Simulation summary

formula  symmetry  case  method  remark  result
baddeleyite-type hafnium oxide  -  substitutional C impurity at the O site, 4-fold Hf-coordinated O site, mean distance 2.20 Å, total magnetic moment 1 μB for q = +1 and 0 μB for q = 0, metastable configuration for q = +1  r²SCAN  one charge is never the lowest (negative U); the spin is unsure; the host also self-traps holes; such energies were too low in their lab check  vertical optical emission energy, defect to valence band, charge 0 before capture 0.94 eV; vertical photoionization energy for hole emission from charge state +1 3.22 eV
diamond cubic silicon  Fd-3m  substitutional Cl dopant, total magnetic moment 1 μB for q = +2 and 0 μB for q = +1  HSE06  the spin is unsure; may be a broken-symmetry spin state; such energies were too low in their lab check  vertical luminescence energy for conduction-band electron capture, initial defect charge +2 0.90 eV; vertical absorption energy for exciting an electron from the defect at charge +1 to the conduction band 1.06 eV; vertical optical emission energy, defect to valence band, charge +1 before capture 0.08 eV; vertical photoionization energy for hole emission from charge state +2 0.24 eV
beta-Si3N4  P63/m  interstitial Ti, net spin 2 μB at charge +2 and 3 μB at charge +1  HSE06  such energies were too low in their lab check  vertical luminescence energy for conduction-band electron capture, initial defect charge +2 2.49 eV; vertical absorption energy for exciting an electron from the defect at charge +1 to the conduction band 3.51 eV; vertical optical emission energy, defect to valence band, charge +1 before capture 2.26 eV; vertical photoionization energy for hole emission from charge state +2 3.27 eV
4H-silicon carbide  P63mc  Ir at an interstitial site, N↑ − N↓ equivalent to 1 μB at q = +2 and 0 μB at q = +1, higher-lying local minimum at q = +1  HISS  one charge is never the lowest (negative U); a lower electronic state was found; such values missed their lab check  vertical luminescence energy for conduction-band electron capture, initial defect charge +2 0.98 eV; vertical absorption energy for exciting an electron from the defect at charge +1 to the conduction band 2.55 eV; vertical optical emission energy, defect to valence band, charge +1 before capture 1.13 eV; vertical photoionization energy for hole emission from charge state +2 2.70 eV